{"formula": "amorphous InGaZnO₄ with one O atom replaced by Cl", "case": "where the removed O had bonds to Zn (1.97 Å), Ga (2.01 Å) and In (2.11 and 2.54 Å)", "xc": "HSE06 (relaxed in HSE06)", "remark": "a learned potential made the glass; not checked against measurements; one site in one model; includes a lasting rearrangement of the glass", "charge-state transition level (−/+) under the CBM [eV]": -0.76}